Computed values

At the LDA level, the (100) surface of Sc2Ti2Ge2N [I4/mmm] (8.0 Å film) shows a DOS within ~0.2 eV of EF of 0.965 states/eV per atom.
According to BEEF-vdW, FeTaTe3 [P2_1/m] has a DOS within ~0.2 eV of EF of 0.540 states/eV per atom, a spin polarisation of the electronic states near the Fermi level of 0.35 % and a highest spin magnetic moment among all atomic sites of 2.118 μ_B.
According to r²SCAN, CoSeBr [Pmmn] has a DOS within ~0.2 eV of EF of 0.215 states/eV per atom and a highest spin magnetic moment among all atomic sites of 0.171 μ_B.
At the PBEsol level, the IrCoGa2(110) surface [P4/mmm] (6.3 Å film) shows a DOS within ~0.2 eV of EF of 0.743 states/eV per atom, a spin polarisation of the electronic states near the Fermi level of -22.91 % and a highest spin magnetic moment among all atomic sites of 0.445 μ_B.
At the r²SCAN level, the Ti3MoNi2(110) surface [P4/mmm] (8.7 Å film) shows a DOS within ~0.2 eV of EF of 1.147 states/eV per atom.
At the PBEsol level, the TiNb2Mo3(010) surface [Cmm2] (9.0 Å film) shows a DOS within ~0.2 eV of EF of 1.157 states/eV per atom.
At the WC level, the PoSe3(001) surface [Im-3m] (17.6 Å film) shows a DOS within ~0.2 eV of EF of 0.618 states/eV per atom.
According to HSE06, the HfNb2Ge(001) surface [Cmcm] (6.1 Å film) has a DOS within ~0.2 eV of EF of 0.792 states/eV per atom.
According to vdW-DF-cx, RhPd5 [Cmmm] has a DOS within ~0.2 eV of EF of 2.093 states/eV per atom.
According to r²SCAN, a (100) surface slab of NbPt6Ni2 (about 11 Å thick (on the ordered crystal's own axes)) has a DOS within ~0.2 eV of EF of 0.842 states/eV per atom.
At the PBEsol level, the MgPdAu6(100) surface [I4/mmm] (4.0 Å film) shows a DOS within ~0.2 eV of EF of 0.458 states/eV per atom.
At the BEEF-vdW level, the CoCuInBi(110) surface [Pmc2_1] (16.1 Å film) shows a DOS within ~0.2 eV of EF of 0.696 states/eV per atom, a spin polarisation of the electronic states near the Fermi level of -28.64 % and a highest spin magnetic moment among all atomic sites of 1.269 μ_B.
According to r2SCAN+rVV10+SOC, TaW5Mo4 [P4/mmm] (remark: doubtful) has a DOS within ~0.2 eV of EF of 0.486 states/eV per atom.
According to r²SCAN, Ti2Mo2Ru [I4/mmm] has a DOS within ~0.2 eV of EF of 0.474 states/eV per atom.
At the HSEsol level, the (11-20) surface of CaLaNi4Ge2 [P-6m2] (4.1 Å film) shows a DOS within ~0.2 eV of EF of 0.562 states/eV per atom.
According to TM, a sheet of ScCl [R-3m] (3 layers) has a DOS within ~0.2 eV of EF of 1.733 states/eV per atom.
At the LDA (VWN) level, the Ir2Ni(001) surface [Immm] (11.7 Å film) shows a DOS within ~0.2 eV of EF of 1.499 states/eV per atom.
At the HSE06 level, a (100) surface slab of FeIrB (about 8 Å thick (on the ordered crystal's own axes), with Ru for the outermost Fe) shows a DOS within ~0.2 eV of EF of 0.276 states/eV per atom, a spin polarisation of the electronic states near the Fermi level of -5.73 % and a highest spin magnetic moment among all atomic sites of 3.227 μ_B.
At the PBEsol level, the (110) surface of B2 ScAg [Pm-3m] (7.2 Å film) shows a DOS within ~0.2 eV of EF of 1.213 states/eV per atom.
According to r²SCAN, the Mg3Y3Pd2Au(10-10) surface [P-62m] (12.9 Å film) has a DOS within ~0.2 eV of EF of 0.836 states/eV per atom.
At the optPBE-vdW level, the (100) surface of CeAgAs2 [P4/nmm] (4.0 Å film) shows a DOS within ~0.2 eV of EF of 1.468 states/eV per atom, a spin polarisation of the electronic states near the Fermi level of 88.35 % and a highest spin magnetic moment among all atomic sites of 0.634 μ_B.
According to vdW-DF3-opt2, Hf2TiNi2 [Immm] has a DOS within ~0.2 eV of EF of 1.044 states/eV per atom.
According to PBEsol, the (100) surface of CSi7 [C2/m] (11.2 Å film) has a DOS within ~0.2 eV of EF of 0.334 states/eV per atom.
At the LDA level, the (110) surface of Ag9Cu [P4/mmm] (8.1 Å film) shows a DOS within ~0.2 eV of EF of 0.294 states/eV per atom.